1. CaNiPN(100) surface (No. 129), t_film = 7.2 Å: HSEsol (remark: doubtful: it includes the strain energy of another functional's geometry) surface energy γ 1.38 J/m2
2. intermetallic MnFe₂Ni(110) surface (No. 99), t_film = 5.2 Å: hybrid DFT (HSE06) (remark: doubtful: it includes the strain energy of another functional's geometry) surface energy γ 0.55 J/m2
3. CoPt (P4/nmm), (001) surface, 14.4 Å film: HSE12s (remark: doubtful: it includes the strain energy of another functional's geometry) surface energy γ 0.45 J/m2
4. Sc₃P (scandium phosphide) (No. 62), (010) surface, t_film = 8.3 Å: DFT (r2SCAN) surface energy γ 1.56 J/m2
5. Hf2Ta3Si4 (P21/c), (010) surface, 10.2 Å film: HISS (remark: doubtful: it includes the strain energy of another functional's geometry) surface energy γ 2.83 J/m2
6. PtAg3Zn4 (P4/mmm), (110) surface, 6.1 Å film: hybrid DFT (HSE06) (remark: doubtful: it includes the strain energy of another functional's geometry) surface energy γ 1.08 J/m2
7. Pt3AuSb8 (R-3), (0001) surface, 11.3 Å film: hybrid DFT (HSE06) (remark: doubtful: it includes the strain energy of another functional's geometry) surface energy γ 1.20 J/m2
8. intermetallic Ga₆Sn(101) surface (No. 125), t_film = 7.1 Å: DFT (r2SCAN) surface energy γ 0.48 J/m2
9. LaZn2As2 (P-3m1), (11-20) surface, 8.5 Å film: vdW-DF2 (remark: doubtful: it includes the strain energy of another functional's geometry) surface energy γ 0.53 J/m2
10. intermetallic Ba₂SrPd(010) surface (No. 71), t_film = 6.1 Å: SG4 (remark: doubtful: it includes the strain energy of another functional's geometry) surface energy γ 0.39 J/m2
11. ordered In₀.₆Ga₀.₄P₀.₂As₀.₈(010) surface (No. 8), t_film = 6.2 Å: SevenNet-l3i5 (machine-learned potential) surface energy γ 0.51 J/m2
12. intermetallic Ta₄WCr(110) surface (No. 123), t_film = 6.7 Å: SevenNet-l3i5 (machine-learned potential) surface energy γ 2.24 J/m2
13. Mg2C3 (Pnnm), (100) surface, 10.5 Å film: DFT-PBEsol surface energy γ 1.47 J/m2
14. Bi2Te2Se (P21/m), (010) surface, 8.7 Å film: DFT (r2SCAN) (remark: doubtful: the cells may differ in a second way, such as a distortion that only some of them made, so their differences needn't come from the stated change) surface energy γ 0.20 J/m2
15. SbP₅(001) surface (No. 11), t_film = 5.4 Å: SevenNet-l3i5 (machine-learned potential) surface energy γ 0.19 J/m2
16. La3Co2Ge4 (C2/m), (010) surface, 6.2 Å film: DFT (r2SCAN) (remark: doubtful: it includes the strain energy of another functional's geometry) surface energy γ 1.33 J/m2
17. double perovskite Ba₂CaTeO₆(110) surface, t_film = 11.8 Å: DFT (r2SCAN) surface energy γ 1.24 J/m2
18. Au8ZnAl2 (P-1), (001) surface, 13.2 Å film: DFT-PBEsol surface energy γ 1.08 J/m2
19. intermetallic VW₈(110) surface (No. 139), t_film = 13.3 Å: DFT (r2SCAN) surface energy γ 3.46 J/m2
20. ordered AlP₀.₇₅As₀.₂₅(11-20) surface (No. 156), t_film = 3.9 Å: DFT-PBEsol surface energy γ 0.74 J/m2
21. LiSrAs (lithium strontium arsenide) (No. 62), (010) surface, t_film = 9.0 Å: DFT (r2SCAN) surface energy γ 0.73 J/m2
22. Bi₃SbTe₆(010) surface (No. 11), t_film = 6.5 Å: DFT-PBEsol surface energy γ 0.39 J/m2
23. intermetallic Ti₂Cu₃Al(10-10) surface (No. 194), t_film = 4.3 Å: hybrid DFT (HSE06) (remark: doubtful: it includes the strain energy of another functional's geometry) surface energy γ 1.78 J/m2
24. TiMoSi (Pnma), (001) surface, 4.0 Å film: PET-OMAD-S (machine-learned potential) surface energy γ 2.58 J/m2